Computed values

Cs3BaCd2Cl9 (P-3m1, trigonal) by r2SCAN+rVV10 => 5p-projected electron count per Cs site in the occupied bands 6.0, band center ε_5p − E_VBM of occupied Cs states -6.09 eV, 5p-projected electron count per Ba site in the occupied bands 6.0, band center ε_5p − E_VBM of occupied Ba states -10.32 eV, 4d-projected electron count per Cd site in the occupied bands 10, band center ε_4d − E_VBM of occupied Cd states -6.39 eV
Sc2MnRu5B2 (P4/mbm, tetragonal) by r2SCAN => 3d-projected electron count per Sc site in the occupied bands 1.8, DOS-weighted average of E − EF over occupied Sc 3d states -2.20 eV, 3d-projected electron count per Mn site in the occupied bands 5.5, DOS-weighted average of E − EF over occupied Mn 3d states -2.56 eV, 4d-projected electron count per Ru site in the occupied bands 7.3, DOS-weighted average of E − EF over occupied Ru 4d states -2.48 eV